hydroxylated α-Al₂O₃ substrate, (0001) face, bridging OH site density 15.3 nm⁻², reaction O-H* + O-SiCl3* → (O)2SiCl2* + HCl (later ligand exchange; following O-H* + SiCl4 → O-SiCl3* + HCl; the grafted Si is bonded to one O of the surface), periodic surface cell, 1.37 nm² | ωB97M-V//r2SCAN+rVV10 (remark: not checked against measurements) | reaction energy (to the separated products): 0.88 eV | reaction energy (to the separated products, at the best site found): 0.56 eV | reaction energy (to the adsorbed products, before desorption): 0.44 eV | desorption energy of the gaseous product: 0.45 eV
clean (110) facet of W, reaction Mo(CO)6 → Mo(CO)5* + CO* at a full inhibitor layer of butyl(dimethylamino)dimethylsilane (bound by SiMe2(nBu)(NMe2) → SiC8H20N* + ½ H2; 2.0 per nm²), less one molecule per cell,, simulation cell cross-section 1.48 nm² | optB88-vdW//r2SCAN+rVV10 (remark: not checked against measurements) | reaction energy (from the separated reactants to the adsorbed products): -4.69 eV
pristine (100) surface of TiN, reaction MoCl5 → MoCl4* + Cl* at a full inhibitor layer of acetic acid (bound by AcOH → C2H3O2* + ½ H2; 5.6 per nm²), simulation cell cross-section 1.78 nm² | rev-vdW-DF2//r2SCAN+rVV10 (remark: not checked against measurements; a product has no bond to the surface, and might desorb; its electronic state is in doubt) | reaction energy (from the separated reactants to the adsorbed products): 0.50 eV
amorphous TiO₂ with 4.1 OH/nm², reaction RuCpEt(CO)2 → Ru(C5H5)Et(CO)* + CO (RuCpEt(CO)2 = dicarbonyl(cyclopentadienyl)(ethyl)ruthenium), simulation cell cross-section 1.46 nm² | optB88-vdW//r2SCAN+rVV10 (remark: not checked against measurements; one patch of a glass that a learned potential made) | reaction energy (from the separated reactants to the adsorbed products): 0.57 eV | reaction energy (from the separated reactants to the separated products): 0.90 eV | desorption energy of the gaseous product: 0.33 eV
Si₃₀B₈O₇₂ model of borosilicate glass with four B for every 15 Si, reaction Si-O + HF → Si-F + H-O of one molecule with one Si-O bond, attack on the Si of an SiO4 unit at one 1.63 Å bond chosen for a low saddle point, leaving O shared by 2 Si with a bridging angle of 133° | r2SCAN+rVV10 (remark: this method missed its lab check on reaction energies; the glass is a bond-switching model) | reaction energy (from the free gas and the empty glass, negative if favourable): -0.17 eV
H-precovered AlN(0001), reaction site excepted, reaction H2(g) + Cl* → H* + HCl(g) (exchange with a surface group; the molecule's H atom bonds to the surface group's Cl atom, and the rest of the molecule stays on the surface) at a surface Al atom, three-quarters of the surface atoms H-terminated, an adjacent Al among them, A = 1.00 nm² per cell | r2SCAN+rVV10 (remark: not checked against measurements) | reaction energy (from the separated reactants to the separated products): 1.64 eV
amorphous HfO₂ with 6.7 OH/nm², reaction O-H* + HfCp2Me2 → O-Hf(C5H5)2Me* + CH4 (HfCp2Me2 = bis(cyclopentadienyl)dimethylhafnium) at a full inhibitor layer of acetic acid (bound by AcOH + OH* → C2H3O2* + H2O; 6.7 per nm²), less one molecule per cell,, simulation cell cross-section 1.19 nm² | r2SCAN+rVV10 (remark: not checked against measurements; a surface atom is drawn up, over an unknown barrier; one patch of a glass that a learned potential made) | reaction energy (from the separated reactants to the adsorbed products): -1.62 eV | reaction energy (from the separated reactants to the separated products): -1.38 eV
hydroxylated m-ZrO₂(-111) with 4.5 bridging OH/nm², reaction [C4H9S]* + MoCl5 → Cl* + [C4H9S]MoCl4 at a full inhibitor layer of butanethiol (bound by BuSH + OH* → C4H9S* + H2O; 3.0 per nm²), simulation cell cross-section 1.33 nm² | HSE06-D3(BJ)//r2SCAN+rVV10 (remark: not checked against measurements) | reaction energy (from the separated reactants to the separated products): -0.29 eV